DFT results

[GFN1-xTB (tight binding)] wurtzite boron nitride, N-site C (C_N), 1/18 substitution: calculated widest gap near the Fermi level = 9.395 eV, calculated gap between filled and empty levels = 0.000 eV; vs expt.: undoped BN (hexagonal, P63/mmc): band gap = 6.0 eV (direct)
[PBEsol+U] Zn3S2Se [Imm2], (100) surface, 9.6 Å film: ionization energy = 6.16 eV
[PBEsol] layered hexagonal aluminum nitride, (11-20)-oriented surface, 13.2 Å thick: surface energy = 2.15 J/m2
[PBE] ordered Si0.5Ge0.5 [Imm2], neutral Li interstitial (Li_i), (110) biaxial strain ε = -1.2%, 32-atom cell, Si-rich limit: formation energy = 0.46 eV
[PBE] PtSeTe [P3m1], Te-site Bi (Bi_Te), 1/9 substitution: substitution energy = 0.05 eV
[PBEsol] Bi, (11-20) film, about 9 Å thick, with In for the outermost Bi: density of states within about 0.2 eV of the Fermi level = 0.729 states/eV per atom
[PBE0@PBE] AlGa5N6 [Cm]: calculated widest gap near the Fermi level = 4.259 eV, calculated gap between filled and empty levels = 4.259 eV
[optB88-vdW] Au5Ag3 [I4/mmm], neutral Ag vacancy (V_Ag) (next to 4 Ag and 8 Au), Au-rich limit, 32-atom supercell (remark: doubtful: it includes the strain energy of another functional's geometry): formation energy = 0.68 eV
[PBEsol] Al4Cu2CoIr [Cmm2], neutral Al vacancy (V_Al) (site 2 of 3), 32-atom host supercell: mean outward shift of the defect site's first shell of neighbours = -0.026 Å, largest shift of a host atom = 0.086 Å
[LDA] Al2AsN [Cm], Al-site Sn (Sn_Al) (site 3 of 4), 1/16 substitution: density of states within about 0.4 eV of the Fermi level = 0.106 states/eV per atom
[PBEsol] W3Ta [Cmmm], (010)-oriented surface, 6.8 Å thick: mean distance to the nearest neighbour = 2.709 Å, distance between the film's outermost nuclei = 4.652 Å, shortest distance between two atoms = 2.679 Å
[PW91] IrMo [P-6m2], (11-20)-oriented surface, 6.9 Å thick: density of states within about 0.2 eV of the Fermi level = 1.108 states/eV per atom
[PBE] rhombohedral cesium germanium chloride, (11-20)-oriented surface, 7.7 Å thick: electron affinity = 2.72 eV
[PW91] Ta4LiNaK2O12 [Amm2] (remark: doubtful: it includes the strain energy of another functional's geometry): formation energy = -2.74 eV/atom
[PBEsol] InScYN3 [P3m1], neutral Li interstitial (Li_i), 24-atom host supercell: largest shift of a host atom = 0.247 Å
[PBE] cubic nickel oxide, Ni-site Cu (Cu_Ni), 12.5% Cu-doped (remark: not the ground state): net spin moment of the cell = 11.85 μB
[RPBE] ordered W0.75Mo0.25O3 [P4], W-site Nb (Nb_W) (site 3 of 3), 1/6 substitution: calculated widest gap near the Fermi level = 0.253 eV, calculated gap between filled and empty levels = 0.000 eV
[SevenNet-l3i5 (machine-learned potential)] MgGe3O4 [P2_1/m]: volume = 13.5 Å³/atom
[PBE] NbZr3N4 [I4/mmm], N-site O (O_N) (site 3 of 4), 12.5% O-doped: density of states within about 0.4 eV of the Fermi level = 0.405 states/eV per atom
[PBE] ordered ZnS0.2Se0.8 [R3m]: volume = 22.9 Å³/atom
[r²SCAN] Rb12IClBr10 [C2/m]: mean electron effective mass = 0.33 m_e
[WC] ordered Hf0.2Ti0.8N [Immm]: density of states within about 0.4 eV of the Fermi level = 0.402 states/eV per atom
[r²SCAN] fcc palladium, (110)-oriented surface, 11.0 Å thick: calculated band gap = 0.00 eV; vs expt.: bulk Pd (Fm-3m): band gap = 0 eV (a metal, no gap)
[PBEsol] Ga2ZrScGe2 [Amm2], (010)-oriented surface, 9.7 Å thick: surface energy = 1.38 J/m2
[PBE] AlGaO3 [P-1], Al-site Cd (Cd_Al), 1/6 substitution (remark: doubtful: it includes the strain energy of another functional's geometry): substitution energy = 6.90 eV
[PBE] LiBGeO4 [I-4], (100)-oriented surface, 11.4 Å thick: ionization energy = 7.18 eV
[PBE] TaWMo [Fmm2], (010) surface, 6.9 Å film: calculated band gap = 0.00 eV
[PBE+D3] monoclinic indium monoselenide (remark: doubtful: it includes the strain energy of another functional's geometry): formation energy = -0.52 eV/atom; vs expt.: InSe (phase not stated): formation enthalpy = -0.6115 eV/atom (298.15 K)
[HSE06@PBE] Ga3P2As [Cmc2_1]: calculated smallest direct gap = 1.857 eV
[PBE] ZnLa3O4 [P-43m]: highest zone-centre vibration of the computed cell = 396.6 cm⁻¹
[PBEsol] ordered Zr0.5Ti0.5C [R-3m], neutral Zr vacancy (V_Zr), 28-atom host supercell: density of states within about 0.4 eV of the Fermi level = 0.293 states/eV per atom
[PBEsol] FeCl3 (ferric chloride) [P312], sheet, 1L: electron affinity = 6.77 eV